DFT results

- PdCu2Al (space group F-43m): DFT-r2SCAN average volume per atom 13 Å^3/atom